rigid-ion Morse (force field) gives MgZn2O3 (P3m1) (+3% biaxial strain in the (0001) plane) a volume of 12 Å³/atom.
PW91 predicts that LiScHf2O6 (Pmm2) has a volume of 14 Å³/atom.